First-principles data

We ran r2SCAN+rVV10 on triclinic C13H10FNO [P-1] and found that its nearest neighbours (H–N) is 1.02 Å, its nearest neighbours (C–H) is 1.08 Å, its nearest neighbours (C–O) is 1.23 Å, its nearest neighbours (C–F) is 1.36 Å and its nearest neighbours (C–C) is 1.38 Å.